First-principles data

Ge₂IrMo (P2₁), -0.8% biaxial strain in the (001) plane | r2SCAN | maximum distance from Mo to its first-shell neighbors: 3.114 angstrom